DFT results

Task: estimate the PET-OMAD-S+D3(BJ) (machine-learned potential) result for 1T-tin(IV) selenide (space group P-3m1) (+1.2% (0001) biaxial strain) (remark: doubtful: it relaxed to a cell whose proportions differ from the given one's by over 8%).
Answer: lowest Γ-point phonon frequency excluding acoustic modes (imaginary reported as negative) 148.6 cm^-1

Task: estimate the PET-OMAD-S (machine-learned potential) result for wurtzite magnesium selenide (space group P6_3mc).
Answer: lowest Γ-point phonon frequency excluding acoustic modes (imaginary reported as negative) 42.08 cm^-1

Q: What does PBE+D3(BJ) give for ordered In0.5Ga0.5S (space group P-6m2) (0.5 GPa)?
A: The lowest Γ-point phonon frequency excluding acoustic modes (imaginary reported as negative) is 23.44 cm^-1.

Task: estimate the SevenNet-0 (machine-learned potential) result for the Li-Al-Bi compound Li3Al2Bi2 (space group C2/m).
Answer: lowest Γ-point phonon frequency excluding acoustic modes (imaginary reported as negative) -128.2 cm^-1

Q: What does r2SCAN+D3(BJ)-ATM give for tetragonal potassium niobium oxide (-2.25% uniaxial deformation along [110], cell otherwise fixed)?
A: The lowest Γ-point phonon frequency excluding acoustic modes (imaginary reported as negative) is 50.08 cm^-1, the mean clamped-ion dielectric constant is 5.074 and the long-wavelength index of refraction (isotropic average) is 2.253.
In experiments on unstrained KNbO3 (Amm2), the electronic permittivity is 4.5 (single crystal, at 1060 nm, square of refractive index at 1.06 um) and the refractive index is 2.23.

Task: estimate the MACE-MPA-0 (machine-learned potential) result for ordered SnZr0.5Ti0.5O3 (space group Pmm2) (remark: doubtful: it relaxed to a cell whose proportions differ from the given one's by over 8%).
Answer: lowest Γ-point phonon frequency excluding acoustic modes (imaginary reported as negative) 31.64 cm^-1

Task: estimate the GGA-PBE result for KBaI3 (potassium barium iodide) (space group P4/mbm).
Answer: lowest Γ-point phonon frequency excluding acoustic modes (imaginary reported as negative) -35.72 cm^-1

Task: estimate the rigid-ion Morse (force field) result for cubic BTO (ε_[110] = -0.5%, uniaxial).
Answer: lowest Γ-point phonon frequency excluding acoustic modes (imaginary reported as negative) 191.1 cm^-1